At the TM level, Rb₅NaO₂Te (P4/mmm) shows a hole mass (harmonic mean over directions) of 2.438 m_e.
At the r2SCAN+SOC level, ScNi4Au (F-43m) (+3.6% uniaxial strain along [111], other dimensions held) shows a density of states within about 0.2 eV of the Fermi level of 0.987 states/eV per atom, an energy relative to the unstrained cell of 14.26 meV/atom and a uniaxial stress, positive in tension of 9.639 GPa.
According to DFT (PBEsol), silver thiophosphate (P4̄3m) (biaxially strained by +0.5% in the (111) plane) has a lowest optical phonon at the zone centre (negative if imaginary) of 14.02 cm⁻¹.
According to PET-OMat-S (machine-learned potential), Ge₃Si₁₁ (R3m) has a lowest optical phonon at the zone centre (negative if imaginary) of 53.02 cm⁻¹.